{"formula": "polar orthorhombic (Pca21) HfO2 with Sc on 12.5% of the cation sites and Mo on 6.25% of the cation sites", "case": "stress-free, one quasi-random Hf26Sc4Mo2O64 cell, uniform polarization reversal with the polar and spacer layers swapping roles", "xc": "HSE06 on r²SCAN+rVV10 geometries", "remark": "not checked against measurements; may be too low, as this method's own top may lie elsewhere; another path to the same state is lower", "polarisation switching barrier [meV per formula unit]": 13.6}